Crystal & Symmetry & Functional & ΔH$_{f}$ [eV/atom] \\
\hline
Al$_{4}$Ag$_{8}$Sc & I4/mmm, no. 139 & r²SCAN & -0.1 \\
Cu$_{2}$BaSbAs & P4/nmm, no. 129 & r²SCAN & -0.6 \\
UNa$_{2}$I$_{6}$ & R$\bar{3}$, no. 148 & r²SCAN+rVV10 & -1.3 \\
MgIO$_{3}$Cl & Cmce, no. 64 & r²SCAN+rVV10 & -1.4 \\